formula & space group & theory & result \\
\hline
BiY₂As & P6₃/mmc & r2SCAN+rVV10 & states at the Fermi level per eV per atom of its element (Y 4d) 0.22; states at the Fermi level per eV per atom of its element (Bi 6s) 0.001; states at the Fermi level per eV per atom of its element (Bi 6p) 0.16; states at the Fermi level per eV per atom of its element (As 4s) 0.001; states at the Fermi level per eV per atom of its element (As 4p) 0.046 \\
Zr2Pd2Zn & P4/mbm & DFT (r2SCAN) & states at the Fermi level per eV per atom of its element (Zr 4d) 1.29; states at the Fermi level per eV per atom of its element (Pd 4d) 0.15; states at the Fermi level per eV per atom of its element (Zn 3d) 0.013 \\
AlPdNiHf & P6₃mc & DFT (r2SCAN) & states at the Fermi level per eV per atom of its element (Hf 5d) 0.83; states at the Fermi level per eV per atom of its element (Ni 3d) 0.33; states at the Fermi level per eV per atom of its element (Pd 4d) 0.16; states at the Fermi level per eV per atom of its element (Al 3p) 0.66 \\
Pt₇ScCa₂Ge₃ & I4̄m2 & DFT (r2SCAN) & states at the Fermi level per eV per atom of its element (Ca 3d) 0.18; states at the Fermi level per eV per atom of its element (Sc 3d) 0.20; states at the Fermi level per eV per atom of its element (Pt 5d) 0.17; states at the Fermi level per eV per atom of its element (Ge 4s) 0.049; states at the Fermi level per eV per atom of its element (Ge 4p) 0.43 \\
Y7Ge3N2 & Cmmm & DFT (r2SCAN) & states at the Fermi level per eV per atom of its element (Y 4d) 0.67; states at the Fermi level per eV per atom of its element (Ge 4s) 0.022; states at the Fermi level per eV per atom of its element (Ge 4p) 0.16; states at the Fermi level per eV per atom of its element (N 2p) 0.057 \\
Ni₄CaSi₂ & P4₂/mnm & DFT (r2SCAN) & states at the Fermi level per eV per atom of its element (Ca 3d) 0.24; states at the Fermi level per eV per atom of its element (Ni 3d) 0.54; states at the Fermi level per eV per atom of its element (Si 3p) 0.40 \\
AmCe₂O₆ & P3̄m1 & DFT (r2SCAN) & states at the Fermi level per eV per atom of its element (Ce 5d) 0.004; states at the Fermi level per eV per atom of its element (Ce 4f) 0.045; states at the Fermi level per eV per atom of its element (Am 6d) 0.022; states at the Fermi level per eV per atom of its element (Am 5f) 1.56; states at the Fermi level per eV per atom of its element (O 2p) 0.089 \\
Ba2PdGa & R3m & r2SCAN+rVV10 & states at the Fermi level per eV per atom of its element (Ba 5d) 0.71; states at the Fermi level per eV per atom of its element (Pd 4d) 0.20; states at the Fermi level per eV per atom of its element (Ga 4s) 0.052; states at the Fermi level per eV per atom of its element (Ga 4p) 0.77 \\
LaNiCu4 & P-6m2 & DFT (r2SCAN) & states at the Fermi level per eV per atom of its element (La 5d) 0.73; states at the Fermi level per eV per atom of its element (La 4f) 0.054; states at the Fermi level per eV per atom of its element (Ni 3d) 0.44; states at the Fermi level per eV per atom of its element (Cu 3d) 0.12 \\
GaOsSc₂ & P4/mmm & DFT (r2SCAN) & states at the Fermi level per eV per atom of its element (Sc 3d) 0.33; states at the Fermi level per eV per atom of its element (Os 5d) 0.16; states at the Fermi level per eV per atom of its element (Ga 4s) 0.016; states at the Fermi level per eV per atom of its element (Ga 4p) 0.32 \\
Ni₄ZnCu₃O₁₂ & Im3̄ & r2SCAN+U & states at the Fermi level per eV per atom of its element (Cu 3d) 0.054; states at the Fermi level per eV per atom of its element (Zn 3d) 0.005; states at the Fermi level per eV per atom of its element (Ni 3d) 0.21; states at the Fermi level per eV per atom of its element (O 2p) 0.21 \\
NiPd8Au2 & P-1 & DFT (r2SCAN) & states at the Fermi level per eV per atom of its element (Ni 3d) 0.60; states at the Fermi level per eV per atom of its element (Pd 4d) 0.94; states at the Fermi level per eV per atom of its element (Au 5d) 0.24 \\
Ca2MgSi2 & C2/m & DFT (r2SCAN) & states at the Fermi level per eV per atom of its element (Ca 3d) 0.24; states at the Fermi level per eV per atom of its element (Si 3p) 0.14 \\
RhRuBa₂Si₂ & P4̄m2 & r2SCAN+rVV10 & states at the Fermi level per eV per atom of its element (Ba 5d) 0.61; states at the Fermi level per eV per atom of its element (Ru 4d) 0.46; states at the Fermi level per eV per atom of its element (Rh 4d) 0.22; states at the Fermi level per eV per atom of its element (Si 3p) 0.26 \\
Ga₄PtSr & Cmcm & DFT (r2SCAN) & states at the Fermi level per eV per atom of its element (Sr 4d) 0.27; states at the Fermi level per eV per atom of its element (Pt 5d) 0.17; states at the Fermi level per eV per atom of its element (Ga 4s) 0.052; states at the Fermi level per eV per atom of its element (Ga 4p) 0.24 \\
ZnY₂Si₃ & Imm2 & DFT (r2SCAN) & states at the Fermi level per eV per atom of its element (Y 4d) 0.31; states at the Fermi level per eV per atom of its element (Zn 3d) 0.007; states at the Fermi level per eV per atom of its element (Si 3p) 0.086 \\
MgHf4Co5 & P4/mmm & DFT (r2SCAN) & states at the Fermi level per eV per atom of its element (Hf 5d) 0.35; states at the Fermi level per eV per atom of its element (Co 3d) 0.16 \\
AlIr₃La₂ & R3̄m & DFT (r2SCAN) & states at the Fermi level per eV per atom of its element (La 5d) 0.31; states at the Fermi level per eV per atom of its element (La 4f) 0.053; states at the Fermi level per eV per atom of its element (Ir 5d) 0.25; states at the Fermi level per eV per atom of its element (Al 3p) 0.20 \\
Sc5Mg2Rh2Pd & P4/mbm & DFT (r2SCAN) & states at the Fermi level per eV per atom of its element (Sc 3d) 1.03; states at the Fermi level per eV per atom of its element (Rh 4d) 0.26; states at the Fermi level per eV per atom of its element (Pd 4d) 0.19 \\
Co2NiPtN & P4/mmm & DFT (r2SCAN) & states at the Fermi level per eV per atom of its element (Co 3d) 1.26; states at the Fermi level per eV per atom of its element (Ni 3d) 0.85; states at the Fermi level per eV per atom of its element (Pt 5d) 0.49; states at the Fermi level per eV per atom of its element (N 2p) 0.15 \\
Bi8Se3 & R-3m & r2SCAN+rVV10 & states at the Fermi level per eV per atom of its element (Bi 6s) 0.006; states at the Fermi level per eV per atom of its element (Bi 6p) 0.065; states at the Fermi level per eV per atom of its element (Se 4p) 0.020 \\
AuY₃ & Cmcm & DFT (r2SCAN) & states at the Fermi level per eV per atom of its element (Y 4d) 0.85; states at the Fermi level per eV per atom of its element (Au 5d) 0.060 \\
NiCoMn₆ & P4/mmm & DFT (r2SCAN) & states at the Fermi level per eV per atom of its element (Mn 3d) 0.34; states at the Fermi level per eV per atom of its element (Co 3d) 0.19; states at the Fermi level per eV per atom of its element (Ni 3d) 0.18 \\
In₄Ag₁₁Mg₉ & Cmmm & DFT (r2SCAN) & states at the Fermi level per eV per atom of its element (Ag 4d) 0.028; states at the Fermi level per eV per atom of its element (In 5s) 0.083; states at the Fermi level per eV per atom of its element (In 5p) 0.35 \\
AuRuSc₂C & P4/mmm & DFT (r2SCAN) & states at the Fermi level per eV per atom of its element (Sc 3d) 0.56; states at the Fermi level per eV per atom of its element (Ru 4d) 0.81; states at the Fermi level per eV per atom of its element (Au 5d) 0.22; states at the Fermi level per eV per atom of its element (C 2p) 0.23 \\
Zn₂Ca₆N & Fm3̄m & DFT (r2SCAN) & states at the Fermi level per eV per atom of its element (Ca 3d) 0.53; states at the Fermi level per eV per atom of its element (Zn 3d) 0.003; states at the Fermi level per eV per atom of its element (N 2p) 0.035 \\
Al₈Pt₃Y₃ & C2/m & DFT (r2SCAN) & states at the Fermi level per eV per atom of its element (Y 4d) 0.52; states at the Fermi level per eV per atom of its element (Pt 5d) 0.16; states at the Fermi level per eV per atom of its element (Al 3p) 0.21 \\
Ti11CuP8 & Pbam & DFT (r2SCAN) & states at the Fermi level per eV per atom of its element (Ti 3d) 1.01; states at the Fermi level per eV per atom of its element (Cu 3d) 0.10; states at the Fermi level per eV per atom of its element (P 3p) 0.062 \\
Zr₅MgP₆ & C2/m & DFT (r2SCAN) & states at the Fermi level per eV per atom of its element (Zr 4d) 0.61; states at the Fermi level per eV per atom of its element (P 3p) 0.12 \\
In₂Pd₄YLa & P6̄m2 & DFT (r2SCAN) & states at the Fermi level per eV per atom of its element (La 5d) 0.68; states at the Fermi level per eV per atom of its element (La 4f) 0.075; states at the Fermi level per eV per atom of its element (Y 4d) 0.59; states at the Fermi level per eV per atom of its element (Pd 4d) 0.17; states at the Fermi level per eV per atom of its element (In 5s) 0.043; states at the Fermi level per eV per atom of its element (In 5p) 0.73 \\
Al₁₃Ba₇ & P3̄m1 & DFT (r2SCAN) & states at the Fermi level per eV per atom of its element (Ba 5d) 0.39; states at the Fermi level per eV per atom of its element (Al 3p) 0.27 \\
InPd₄Sc₂Y & R3̄m & DFT (r2SCAN) & states at the Fermi level per eV per atom of its element (Y 4d) 0.61; states at the Fermi level per eV per atom of its element (Sc 3d) 0.68; states at the Fermi level per eV per atom of its element (Pd 4d) 0.19; states at the Fermi level per eV per atom of its element (In 5s) 0.087; states at the Fermi level per eV per atom of its element (In 5p) 0.46 \\